{"formula": "bare Ru(0001)", "case": "reaction [C5HF6O2]* + Ru(tmm)(CO)3 → [C5HF6O2]Ru(tmm)(CO)2* + CO (Ru(tmm)(CO)3 = tricarbonyl(trimethylenemethane)ruthenium) at a full inhibitor layer of hexafluoroacetylacetone (enol) (bound by Hhfac → C5HO2F6* + ½ H2; 2.5 per nm²), 1.57 nm² cell, gas at 10 Pa", "xc": "transition-state theory on r²SCAN+rVV10", "remark": "not checked against measurements; from a constrained structure, not a true saddle; with estimated vibrations", "log10 of the pre-exponential factor for the reaction from the adsorbed state in s⁻¹ at 250 °C": 12.5, "lg(k/s⁻¹) for the reaction starting from the adsorbed state, 250 °C": -17.7}
{"formula": "clean (100) surface of TiN", "case": "reaction [C5H7O2]* + WF6 → F* + [C5H7O2]WF5* at a full inhibitor layer of acetylacetone (enol) (bound by Hacac → C5H7O2* + ½ H2; 3.4 per nm²), less one molecule per cell,, A = 1.78 nm², P = 10 Pa", "xc": "transition-state theory on r²SCAN+rVV10", "remark": "not checked against measurements; from a constrained structure, not a true saddle; its electronic state is in doubt; the adsorbed precursor is ionized, so this holds only at about one per cell; with estimated vibrations", "log10 of the pre-exponential factor for the reaction from the adsorbed state in s⁻¹ at 400 °C": 10.9, "lg(k/s⁻¹) for the reaction starting from the adsorbed state, 400 °C": 7.8}